Computed values

- PtSi₂ (Fm3̄m): r²SCAN electron-phonon mass enhancement parameter λ 0.488, electron mean free path at room temperature 8.854 nm
- Ti₃Si (Pmmn): PBEsol electron-phonon mass enhancement parameter λ 0.400, electron mean free path at room temperature 3.275 nm
- AlNiWTi (F4̄3m): r²SCAN (remark: doubtful) electron-phonon mass enhancement parameter λ 1.260, electron mean free path at room temperature 1.015 nm
- PdAg3 (Pm-3m): PBEsol electron-phonon mass enhancement parameter λ 0.095, electron mean free path at room temperature 51.59 nm
- Li2MgCd (Fm-3m), on the lattice of Li2MgIn: PBEsol electron-phonon mass enhancement parameter λ 0.403, electron mean free path at room temperature 12.10 nm
- Cd₂Ba (Fd3̄m), on the lattice of BaIn2: r²SCAN (remark: doubtful) electron-phonon mass enhancement parameter λ 1.544, electron mean free path at room temperature 1.398 nm
- CuAuRhY (Pmmm), on the lattice of YRhAuAg: PBEsol electron-phonon mass enhancement parameter λ 0.100, electron mean free path at room temperature 38.89 nm
- AlCu₂Ag (Ama2), on the lattice of AgCu2Sn: r²SCAN electron-phonon mass enhancement parameter λ 0.661, electron mean free path at room temperature 7.426 nm
- La2CuSi3 (P-6m2), on the lattice of La2AgSi3: PBEsol (remark: doubtful) electron-phonon mass enhancement parameter λ 0.481
- Cu3RhAl4 (Cmmm): r²SCAN electron-phonon mass enhancement parameter λ 0.273, electron mean free path at room temperature 17.89 nm
- Cu3Al5 (Cmm2): r²SCAN electron-phonon mass enhancement parameter λ 0.333, electron mean free path at room temperature 14.81 nm
- SnInAgTi (Pmmm), on the lattice of ZrAgInSn: PBEsol electron-phonon mass enhancement parameter λ 0.423, electron mean free path at room temperature 6.418 nm
- IrCuGaAl (Cmme): r²SCAN electron-phonon mass enhancement parameter λ 0.188, electron mean free path at room temperature 44.40 nm
- Ru7Al (Fmm2): r²SCAN electron-phonon mass enhancement parameter λ 0.566, electron mean free path at room temperature 3.136 nm
- Mo₂Ti (Cmcm): r²SCAN electron-phonon mass enhancement parameter λ 0.480, electron mean free path at room temperature 6.288 nm
- Ta2NbCN2 (Cm): r²SCAN electron-phonon mass enhancement parameter λ 0.355, electron mean free path at room temperature 5.388 nm